- LiMgCrF6 [P42nm]: r2SCAN+U (remark: the magnetic order is undecided) net magnetization 0.33 μB per atom
- tetragonal CuFe2O4 [No. 91]: r2SCAN net magnetization 0.14 μB per atom [experimental value: CuFe2O4 (inverse spinel): saturation moment per atom 0.186 μB (0 K)]
- tetragonal ErPt2Si2 [No. 129]: PBE (remark: 4f moments left out) net magnetization 0.00 μB per atom
- K3Au3Bi2 [P-3m1]: r2SCAN+rVV10 net magnetization 0.00 μB per atom